Computed values

TPSS predicts that GeBiSbTe4 (space group R3m, No. 160) (remark: doubtful: it includes the strain energy of another functional's geometry) has a heat of formation of -0.01 eV/atom.

GGA-PBE predicts that HoSmCo4P4 (space group P4/mmm) has a heat of formation of -1.03 eV/atom.

MACE-MPA-0 (machine-learned potential) gives InAlO3 (space group Cm, No. 8) a heat of formation of -2.30 eV/atom.

r2SCAN meta-GGA gives Hf2Zr3CN4 (space group R-3m, No. 166) a heat of formation of -1.85 eV/atom.